PtNi3Si4 in Pm, Si_Ni (q = 0) center (site 3 of 3), 32-atom supercell, elemental reference states by MACE-MPA-0 (machine-learned potential) -> E_f 2.36 eV
NbWMo2S8 in P3m1, v_S (q = 0) center (site 4 of 8), 36-atom supercell, elemental reference states by rev-vdW-DF2 (remark: doubtful: it includes the strain energy of another functional's geometry) -> E_f 2.86 eV
L-antimony(III) oxyfluoride in Pnma, v_Sb (q = 0) center, 24-atom supercell, elemental reference states by PBE+D3(BJ) -> E_f 5.49 eV
Pt2Se3Te, neutral Pt-on-Te antisite in a sheet, 24-atom cell, from the pure elements by DFT (PBEsol) -> E_f 1.22 eV
orthorhombic OsB2 in Pmmn, neutral Os vacancy, 24-atom cell, B-rich by DFT (PBE) -> E_f 2.49 eV
W3MoS4Te4 in Pm, v_S (q = 0) center (site 1 of 4), 24-atom supercell, elemental reference states by r2SCAN+D3(BJ) -> E_f 2.43 eV
Ga4AsPSb2 in Pm, P_Ga (q = 0) center (site 1 of 4), 32-atom supercell, elemental reference states by r2SCAN meta-GGA -> E_f 2.26 eV
Pt2SSe3 in Cm, v_S (q = 0) center, 36-atom supercell, elemental reference states by PBE+D3(BJ) -> E_f 2.18 eV
W2MoN3 in P3m1, v_N (q = 0) center (site 5 of 6), 48-atom supercell, elemental reference states by DFT (PBE) -> E_f 1.26 eV
SnGe9 in Cm, neutral Ge vacancy (site 5 of 9), 30-atom cell, Sn-rich by r2SCAN meta-GGA (remark: doubtful: it includes the strain energy of another functional's geometry) -> E_f 2.81 eV
IrNiSi2 in Pmm2, v_Ir (q = 0) center, 32-atom supercell, elemental reference states by DFT (PBE) (remark: doubtful: it includes the strain energy of another functional's geometry) -> E_f 1.81 eV
Ba2SrWO6 in R-3, neutral W-on-Ba antisite, 30-atom cell, from the pure elements by DFT-LDA (remark: doubtful: it includes the strain energy of another functional's geometry) -> E_f 7.20 eV
GeSi2 in P3m1, Si_Ge (q = 0) center (site 2 of 4), 36-atom cell, Si-rich growth conditions by DFT (PBEsol) -> E_f 0.02 eV
Ge3C in P3m1, Ge_C (q = 0) center (site 1 of 2), 32-atom cell, Ge-rich growth conditions by DFT (PBEsol) (remark: doubtful: it includes the strain energy of another functional's geometry) -> E_f 0.54 eV
FeB-type TiSi in Pnma, neutral Ti vacancy, 32-atom cell, Si-rich by DFT-LDA (remark: doubtful: it includes the strain energy of another functional's geometry) -> E_f 1.96 eV
VSi3C4 in P3m1, Va_C (q = 0) center (site 2 of 4), 32-atom supercell, elemental reference states by DFT (PBE) -> E_f 2.16 eV